Simulation summary

compound; space group; theory; g(E_F) [per eV per atom]
Zr₂ZnAl₃; P6₃/mmc; r²SCAN; 0.50
Ti₂NbGe; P4/mmm; r²SCAN; 0.62
Y₃Sc; Imm2; r²SCAN; 0.87
Y₄MgAg₂Zn; R-3m; r²SCAN; 0.84